Si7C3Ge4 in R3m | DFT (PBEsol) | a: 3.560 Å | length of lattice vector c: 63.34 Å
SnGeSb2Te5 in Cm, (010) face, 6.2 Å slab | DFT (PBE) | ⟨dNN⟩: 2.811 Å | distance between the top and bottom atomic planes of the slab: 3.702 Å | minimum distance between any two atoms: 2.721 Å
TiBrCl in P4/nmm, (100) face, 11.0 Å slab | WC | electron affinity: 3.71 eV
bismuth, (11-20)-cut slab, thickness ~9 Å, Ge replacing the outermost Bi atoms | DFT (PBE) | ⟨dNN⟩: 2.669 Å | thickness d from the bottommost to the topmost atom: 5.964 Å | nearest-neighbour distance from a substitution site to the rest of the slab: 2.843 Å
indium arsenide, (110)-cut slab, approximately 11 Å thick | DFT (PBE) | calculated VBM–CBM gap: 0.60 eV
SnSiO4 in Cmmm, neutral vacancy on the Si sublattice (V_Si), +0.8% biaxial strain in the (001) plane ({001} in the parent tetragonal cell), 24-atom supercell | rSCAN | calculated largest energy gap near the Fermi level: 2.338 eV | calculated energy gap between occupied and unoccupied states: 0.000 eV
Mo2Pt3Pd in Pmm2, (110) face, 4.5 Å slab | DFT (PBE) | E_vac − EF: 4.98 eV
In3AlP4 in Amm2 | DFT (PBE) | D_calc: 4.125 g/cc | ⟨dNN⟩: 2.480 Å | a: 4.130 Å | unit cell dimension b: 8.263 Å | length of lattice vector c: 11.69 Å | average distance between In and its 4 nearest neighbours: 2.563 Å